Ge2SSeTe2 (Imm2)
functional: DFT-LDA
formation energy from the elements: 0.00 eV per atom